atomic F overlayer on the Al-Co co-terminated (110) face of CoAl, 0.91 nm² cell / r²SCAN+rVV10//rev-vdW-DF2 (remark: not checked against measurements; the surface itself rearranges; at best metastable in rev-vdW-DF2; the energy of spin polarization is rev-vdW-DF2's; the slab's lower magnetic state isn't used) / adlayer formation energy per adsorbate at 15.4/nm², with gas-phase F$_2$ as the reference state -3.83 eV
OH adlayer on Si-terminated TiSi$_2$ (C54) (111), 1.36 nm² cell / optB88-vdW//rev-vdW-DF2 (remark: not checked against measurements; the surface itself rearranges; lies above a mixture of thinner and denser layers in rev-vdW-DF2) / adlayer formation energy per adsorbate at 2.2/nm², with gaseous H$_2$O and H$_2$ as reference states -1.05 eV / adlayer formation energy per adsorbate at 4.4/nm², with gaseous H$_2$O and H$_2$ as reference states -1.12 eV